First-principles data

TASK gives wolframite-type MoO₄Zn a calculated minimum direct band gap of 2.974 eV. When it is measured, the band gap is 3.22 eV (wolframite).